{"formula": "Ag3AuC4N4S4", "sg": "P1, #1", "xc": "GGA-PBEsol", "conduction-band effective mass [mₑ]": 0.61}
{"formula": "NaLiGeTeO6", "sg": "R3", "case": "on the lattice of NaLiTiTeO6", "xc": "GGA-PBEsol", "conduction-band effective mass [mₑ]": 0.46}
{"formula": "Al5P2AsSb2", "sg": "Imm2", "xc": "r²SCAN", "conduction-band effective mass [mₑ]": 0.27}
{"formula": "gold mercury aluminum sulfide (AuHg2AlS4)", "sg": "I-42m, #121", "xc": "mTASK", "conduction-band effective mass [mₑ]": 0.16}
{"formula": "InAl7As7P", "sg": "Cm, #8", "case": "2 GPa", "xc": "r²SCAN", "remark": "doubtful", "conduction-band effective mass [mₑ]": 0.32}
{"formula": "C20H8S2", "sg": "P2_1/c, #14", "xc": "r2SCAN+D3(BJ)-ATM", "remark": "doubtful: the result may have an error that comes from the set-up or the analysis", "conduction-band effective mass [mₑ]": 9.10}
{"formula": "Na2ScBiSe2S2", "sg": "P2/m", "case": "+1.5% biaxial strain in the (001) plane", "xc": "vdW-DF-cx", "remark": "doubtful", "conduction-band effective mass [mₑ]": 0.80}
{"formula": "strontium hafnium oxide (Sr4Hf3O10)", "sg": "I4/mmm, #139", "case": "10 GPa", "xc": "r²SCAN", "conduction-band effective mass [mₑ]": 0.48}
{"formula": "SnGeSi2O8", "sg": "Pm, #6", "xc": "mTASK", "conduction-band effective mass [mₑ]": 0.39}
{"formula": "Pb5ZnSTe5", "sg": "P3m1, #156", "xc": "r²SCAN", "conduction-band effective mass [mₑ]": 0.45}
{"formula": "NaLiHfF6", "sg": "P312", "xc": "OFR2", "remark": "doubtful", "conduction-band effective mass [mₑ]": 4.73}
{"formula": "Se2S", "sg": "P2_1, #4", "case": "4 GPa", "xc": "HSE06+D3", "remark": "doubtful", "conduction-band effective mass [mₑ]": 0.31}
{"formula": "lithium magnesium chloride (Li2MgCl4)", "sg": "Cmmm, #65", "xc": "HSE", "conduction-band effective mass [mₑ]": 0.40}
{"formula": "BaSrRhH5", "sg": "Imm2", "xc": "EV93", "remark": "doubtful", "conduction-band effective mass [mₑ]": 0.78}
{"formula": "ordered GaSe0.75S0.25", "sg": "P6_3mc, #186", "xc": "rev-vdW-DF2", "conduction-band effective mass [mₑ]": 0.13}
{"formula": "copper magnesium chloride (Cu2MgCl4)", "sg": "Aem2, #39", "case": "1.5 GPa", "xc": "r²SCAN", "remark": "doubtful: this method may have relaxed the cell to another structure than the given one", "conduction-band effective mass [mₑ]": 0.37}
{"formula": "Ba2Sr4N3H3", "sg": "C2/m, #12", "xc": "r²SCAN", "conduction-band effective mass [mₑ]": 0.59}
{"formula": "fcc Ar", "xc": "rVV10", "conduction-band effective mass [mₑ]": 0.53, "measured": "electron mass = 0.45 m_e (solid, from Wannier series of CH3I impurity, impurity exciton spectra)"}
{"formula": "SrMgYTaO6", "sg": "F-43m, #216", "xc": "optB86b-vdW", "conduction-band effective mass [mₑ]": 0.87}
{"formula": "AgGaS2", "sg": "P3m1", "case": "-3% uniaxial strain along [11-20]", "xc": "GGA-PBEsol", "remark": "doubtful: the cells may differ in a second way, such as a distortion that only some of them made, so their differences needn't come from the stated change", "conduction-band effective mass [mₑ]": 0.32}
{"formula": "lanthanum yttrium tantalum oxide (LaYTa2O8)", "sg": "C2, #5", "case": "(001)-plane biaxial strain: +2%, cell clamped out of plane", "xc": "GGA-PBEsol", "conduction-band effective mass [mₑ]": 1.24}
{"formula": "PbCd3SeTe3", "sg": "Pmm2, #25", "case": "(001)-plane biaxial strain: +1%, cell clamped out of plane", "xc": "HLE17", "conduction-band effective mass [mₑ]": 0.48}
{"formula": "strontium oxide (SrO2)", "sg": "Pnma, #62", "case": "under biaxial strain of +0.5% in the (010) plane", "xc": "HLE17", "remark": "doubtful: the k-points may have missed a band edge, or a crossing of bands", "conduction-band effective mass [mₑ]": 1.41}
{"formula": "Rb2HfCl4Br2", "sg": "C2/m, #12", "xc": "r²SCAN", "remark": "doubtful", "conduction-band effective mass [mₑ]": 1.56}
{"formula": "strontium calcium hafnium oxide (SrCaHf2O6)", "sg": "Pmn2_1, #31", "xc": "TM", "conduction-band effective mass [mₑ]": 0.76}
{"formula": "Ge2H6O2S", "sg": "Cmcm", "case": "-1.5% uniaxial strain along [010]", "xc": "MS0", "conduction-band effective mass [mₑ]": 0.80}
{"formula": "cesium magnesium mercury arsenide (CsMg2Hg2As3)", "sg": "Pmmm, #47", "xc": "r²SCAN", "conduction-band effective mass [mₑ]": 0.07}
{"formula": "potassium mercury titanium selenide (K2HgTiSe4)", "sg": "I-42m, #121", "xc": "r²SCAN", "conduction-band effective mass [mₑ]": 2.74}
{"formula": "NaBrF2", "sg": "R-3m, #166", "case": "15 GPa", "xc": "HSE", "conduction-band effective mass [mₑ]": 0.69}
{"formula": "zinc thallium indium selenide (Zn3TlInSe6)", "sg": "R3, #146", "xc": "GGA-PBEsol", "conduction-band effective mass [mₑ]": 0.05}
{"formula": "C6H2F4O2", "sg": "P2_1/c, #14", "case": "0.5 GPa", "xc": "mBEEF", "conduction-band effective mass [mₑ]": 0.63}
{"formula": "Na3Ba3Sb2Bi", "sg": "P-62m", "case": "+1.2% shear strain between [11-20] and [0001]", "xc": "r²SCAN", "conduction-band effective mass [mₑ]": 0.24}